Simulation summary

- amorphous InGaZnO4 of low density (5.24 g/cm³): r2SCAN (remark: a learned potential made the glass) mean number of nearest neighbours around O 3.33